Q: What does PBE give for a neutral $\mathrm{Va_{O}}$ center (site 2 of 8) in Ti$_{3}$HfO$_{8}$ in Pm, monoclinic (24-site supercell)?
A: The average outward displacement of the defect's nearest neighbors is -0.101 angstrom and the displacement d$_{max}$ of the most displaced host atom is 0.306 angstrom.

Task: estimate the PBEsol result for a neutral $\mathrm{Va_{Si}}$ center in Li$_{15}$Si$_{4}$ in I$\bar{4}$3d, cubic (38-site supercell).
Answer: average outward displacement of the defect's nearest neighbors 0.108 angstrom and displacement d$_{max}$ of the most displaced host atom 0.199 angstrom

Q: What does PBE give for a neutral $\mathrm{Va_{Ta}}$ center in Mo$_{2}$Ta$_{2}$HfC$_{5}$ in C2/m, monoclinic (30-site supercell)?
A: The average outward displacement of the defect's nearest neighbors is 0.041 angstrom and the displacement d$_{max}$ of the most displaced host atom is 0.158 angstrom.

Q: What does r2SCAN give for a neutral $\mathrm{Va_{Al}}$ center in AlGa$_{3}$O$_{6}$ in R3, rhombohedral (40-site supercell)?
A: The average outward displacement of the defect's nearest neighbors is 0.190 angstrom and the displacement d$_{max}$ of the most displaced host atom is 0.311 angstrom.

Task: estimate the PBE result for a neutral Pt vacancy (site 3 of 3) in K2Pt4Se3S3 in Cm (24-atom cell).
Answer: average outward displacement of the defect's nearest neighbors 0.249 angstrom and displacement d$_{max}$ of the most displaced host atom 0.633 angstrom

Q: What does PBE give for a neutral $\mathrm{Va_{Pb}}$ center in TaPb$_{2}$YO$_{6}$ in Amm2, orthorhombic (30-site supercell)?
A: The average outward displacement of the defect's nearest neighbors is 0.414 angstrom and the displacement d$_{max}$ of the most displaced host atom is 0.689 angstrom.

Q: What does LDA give for a neutral $\mathrm{Va_{Zr}}$ center in PtZrSi$_{2}$ in Pmma, orthorhombic (32-site supercell)?
A: The average outward displacement of the defect's nearest neighbors is -0.210 angstrom and the displacement d$_{max}$ of the most displaced host atom is 0.537 angstrom.

Q: What does PBEsol give for a neutral $\mathrm{Va_{Ga}}$ center in GaCuI$_{4}$ in I$\bar{4}$, tetragonal (30-site supercell)?
A: The average outward displacement of the defect's nearest neighbors is -0.369 angstrom and the displacement d$_{max}$ of the most displaced host atom is 0.601 angstrom.

Q: What does PBEsol give for a neutral $\mathrm{Va_{Mg}}$ center in Mg in Fm$\bar{3}$m, cubic (27-site supercell)?
A: The average outward displacement of the defect's nearest neighbors is -0.031 angstrom and the displacement d$_{max}$ of the most displaced host atom is 0.031 angstrom.

Q: What does PBE+D3(BJ) give for a neutral S vacancy (site 2 of 3) in HfSSe in P3m1 (36-atom cell)?
A: The average outward displacement of the defect's nearest neighbors is 0.061 angstrom and the displacement d$_{max}$ of the most displaced host atom is 0.062 angstrom.

Task: estimate the PBE+D3(BJ) result for a neutral $\mathrm{Va_{Se}}$ center (site 3 of 7) in Mo$_{4}$Se$_{7}$Te in P3m1, trigonal (36-site supercell).
Answer: average outward displacement of the defect's nearest neighbors -0.011 angstrom and displacement d$_{max}$ of the most displaced host atom 0.062 angstrom

Q: What does PBEsol give for a neutral $\mathrm{Va_{Nb}}$ center in NbSiAs in P4/nmm, tetragonal (24-site supercell)?
A: The average outward displacement of the defect's nearest neighbors is -0.034 angstrom and the displacement d$_{max}$ of the most displaced host atom is 0.076 angstrom.

Q: What does r2SCAN give for a neutral $\mathrm{Zn_{Cd}}$ center (site 2 of 3) in ZnCdSeTe in Cm, monoclinic (24-site supercell)?
A: The average outward displacement of the defect's nearest neighbors is -0.134 angstrom and the displacement d$_{max}$ of the most displaced host atom is 0.172 angstrom.

Task: estimate the PBE result for a neutral $\mathrm{Va_{Zn}}$ center (site 3 of 3) in Zn$_{3}$MgO$_{4}$ in R3m, rhombohedral (32-site supercell).
Answer: average outward displacement of the defect's nearest neighbors 0.170 angstrom and displacement d$_{max}$ of the most displaced host atom 0.178 angstrom

Task: estimate the r2SCAN result for a neutral Ta vacancy (next to 4 C and 2 N) in TaNbCN in Pmm2 (32-atom cell).
Answer: average outward displacement of the defect's nearest neighbors 0.153 angstrom and displacement d$_{max}$ of the most displaced host atom 0.176 angstrom

Q: What does r2SCAN give for a neutral $\mathrm{Va_{C}}$ center (next to 1 B) in Nb$_{6}$BC$_{3}$ in C2, monoclinic (30-site supercell)?
A: The average outward displacement of the defect's nearest neighbors is -0.023 angstrom and the displacement d$_{max}$ of the most displaced host atom is 0.085 angstrom.

Task: estimate the PBEsol result for a neutral Al vacancy in GaAlP2 in P-4m2 (32-atom cell).
Answer: average outward displacement of the defect's nearest neighbors -0.134 angstrom and displacement d$_{max}$ of the most displaced host atom 0.135 angstrom

Task: estimate the PBE result for a neutral Ni vacancy in CoNiCu in P3m1 (27-atom cell).
Answer: average outward displacement of the defect's nearest neighbors -0.027 angstrom and displacement d$_{max}$ of the most displaced host atom 0.044 angstrom

Task: estimate the r2SCAN result for a neutral $\mathrm{Ge_{V}}$ center in WVGe$_{2}$Si$_{2}$ in Amm2, orthorhombic (36-site supercell).
Answer: average outward displacement of the defect's nearest neighbors 0.117 angstrom and displacement d$_{max}$ of the most displaced host atom 0.150 angstrom

Task: estimate the r2SCAN result for a neutral $\mathrm{Va_{Sc}}$ center in rocksalt ScAs (32-site supercell).
Answer: average outward displacement of the defect's nearest neighbors 0.007 angstrom and displacement d$_{max}$ of the most displaced host atom 0.033 angstrom

Q: What does PBEsol give for a neutral $\mathrm{Va_{P}}$ center (site 4 of 5) in AlGa$_{2}$In$_{2}$P$_{5}$ in Cm, monoclinic (30-site supercell)?
A: The average outward displacement of the defect's nearest neighbors is -0.309 angstrom and the displacement d$_{max}$ of the most displaced host atom is 0.512 angstrom.

Task: estimate the r2SCAN result for a neutral $\mathrm{Va_{Al}}$ center in AlInSb$_{2}$ in R3m, rhombohedral (28-site supercell).
Answer: average outward displacement of the defect's nearest neighbors -0.210 angstrom and displacement d$_{max}$ of the most displaced host atom 0.566 angstrom

Q: What does r2SCAN give for a neutral $\mathrm{Va_{N}}$ center (next to 5 Hf and 1 Zr) in ZrHf$_{3}$N$_{4}$ in P4/mmm, tetragonal (32-site supercell)?
A: The average outward displacement of the defect's nearest neighbors is -0.007 angstrom and the displacement d$_{max}$ of the most displaced host atom is 0.051 angstrom.

Task: estimate the PBE result for a neutral $\mathrm{Va_{Hf}}$ center in HfTi$_{2}$CN$_{2}$ in P3m1, trigonal (24-site supercell).
Answer: average outward displacement of the defect's nearest neighbors 0.074 angstrom and displacement d$_{max}$ of the most displaced host atom 0.111 angstrom